First-principles data

## parallel-stacked bilayer GaS (AbbA AbbA), under +4% biaxial strain, stacking listed bottom to top, anions in uppercase
rev-vdW-DF2 results
remark: not checked against measurements
sliding energy measured from the AbbA BccB registry: 75.33 meV per unit cell
interlayer distance between facing atomic planes: 3.769 Å